[HSE06 hybrid DFT] TaAgAl in Imma: volume per atom = 16.3 Å³ per atom
[vdW-DF3-opt2] CuSnGe2O6 in R3: volume per atom = 11.7 Å³ per atom
[r2SCAN meta-GGA] Hf4InB2P in P-6m2: computed band gap = 0.00 eV
[DFT (PBEsol)] SrPtSb in P63/mmc: formation enthalpy = -0.91 eV per atom